Calculated properties

α-cristobalite SiO2(101) with 4.9 single silanols per nm², N atom (in C7H14HfN3; bonded to 2 H, N and Hf) of the adsorbed product of the step O-Hf(C5H5)(NMe2)2* + N2H4 → O-Hf(C5H5)(NMe2)(NHNH2)* + HNMe2 (earlier: HfCp(NMe2)3 binds at O-H and loses NMe2 as HNMe2), coverage 0.61 per nm² by r2SCAN ΔSCF on r2SCAN+rVV10 geometries (remark: not checked against measurements; the product may have lower forms) => core-level N 1s binding-energy shift (relative to N bonded to 2 H and N in gaseous N2H4) 0.80 eV, initial-state part of the N 1s shift (relative to N bonded to 2 H and N in gaseous N2H4) 2.41 eV, final-state (screening) part of the N 1s shift (relative to N bonded to 2 H and N in gaseous N2H4) -1.61 eV
β-Si3N4(0001) with 6.0 NH2 and 6.0 NH per nm², N atom (in C4H13N2Si; bonded to 2 C and Si) of the adsorbed product of the step N-SiH2(NEt2)* + NH2 → N-SiH(NH2)(NEt2)* + H (earlier: SiH2(NEt2)2 binds at N-H and loses NEt2 as HNEt2), coverage 0.67 per nm² by HSE06 ΔSCF on r2SCAN+rVV10 geometries (remark: not checked against measurements; the product may have lower forms) => core-level N 1s binding-energy shift (relative to N bonded to 2 C and Si in gaseous SiH2(NEt2)2) -1.05 eV
bare (110) face of RuAl, N atom (bonded to 2 C and Zr, and to Ru of the surface; one of 2 alike) of intact adsorbed ZrCp(NMe2)3, coverage 1.00 per nm² by PBEsol ΔSCF on r2SCAN+rVV10 geometries (remark: not checked against measurements) => core-level N 1s binding-energy shift (relative to N bonded to 2 C and Zr in gaseous ZrCp(NMe2)3, a mean over 3 such atoms, after adding the adsorbate-free surface's work function) 0.66 eV
bare Mo(110), N atom (bonded to 2 C and Si, and to Mo of the surface) of intact adsorbed SiH3(NEt2), coverage 0.89 per nm² by r2SCAN ΔSCF on r2SCAN+rVV10 geometries (remark: not checked against measurements; at best metastable, as a reacted form is lower) => core-level N 1s binding-energy shift (relative to N bonded to 2 C and Si in gaseous SiH3(NEt2), after adding the adsorbate-free surface's work function) -0.65 eV, initial-state part of the N 1s shift (relative to N bonded to 2 C and Si in gaseous SiH3(NEt2), after adding the adsorbate-free surface's work function) 2.00 eV, final-state (screening) part of the N 1s shift (relative to N bonded to 2 C and Si in gaseous SiH3(NEt2), after adding the adsorbate-free surface's work function) -2.65 eV
a-InGaZnO4 with OH coverage of 6.9 nm⁻², N atom (in C6H16HfN2; bonded to 2 C and Hf, and to Ga of the surface) of the adsorbed product of the step O-H* + O-Hf(NEtMe)3* → (O)2Hf(NEtMe)2* + HNEtMe (earlier: Hf(NEtMe)4 binds at O-H and loses NEtMe as HNEtMe), coverage 0.86 per nm² by PBEsol ΔSCF on r2SCAN+rVV10 geometries (remark: not checked against measurements; one small patch, and a learned potential made the glass; the surface is metastable, as it has a lower form; the product may have lower forms) => core-level N 1s binding-energy shift (relative to N bonded to 2 C and Hf in gaseous Hf(NEtMe)4) 0.95 eV
coherently strained Al0.25Ga0.75N on GaN(0001), N atom (bonded to 4 Ga at 1.86 to 2.01 Å; 3.2 Å from the defect's centre; 6.1 Å into the GaN from the interface at the N face (000-1) of GaN) at an N vacancy (charge +3; 6.2 Å into the GaN from the interface at the N face (000-1) of GaN) in a stack by PBEsol ΔSCF on HSE06 geometries (remark: atoms' shifts narrowly missed their lab check; one small model of the interface; the alloy is an ordered stand-in) => core-level N 1s binding-energy shift (relative to the mean line inside the GaN without the defect) 1.13 eV, initial-state part of the N 1s shift (relative to the mean line inside the GaN without the defect) 1.27 eV, final-state (screening) part of the N 1s shift (relative to the mean line inside the GaN without the defect) -0.14 eV